Computed values

Hf2VPt (P4/mmm), (110) surface plane, film thickness 4.6 Å
functional: DFT-r2SCAN
surface energy: 1.86 J/m²